{"compound": "tetragonal ordered Sc0.8Al0.2N", "space_group": "I4/m", "system": "neutral vacant Sc site, 30 atoms per supercell", "method": "PBEsol", "highest spin moment of any atom [μ_B]": 0.174}
{"compound": "orthorhombic BaUSi2O8", "space_group": "Cmcm", "system": "neutral H interstitial defect, 24 atoms per supercell", "method": "MS1", "remark": "doubtful: differences from other cells or methods may come from unequal k-meshes, smearings or other settings", "highest spin moment of any atom [μ_B]": 0.343}
{"compound": "LiCeCu2P2", "system": "film with its surfaces parallel to the (11-20) planes, thickness ≈ 8 Å, Lu substituted for the outermost Ce", "method": "HSE06", "highest spin moment of any atom [μ_B]": 0.971}
{"compound": "tetragonal AgFe2GaTe4", "space_group": "I-42m", "method": "vdW-DF", "highest spin moment of any atom [μ_B]": 3.227}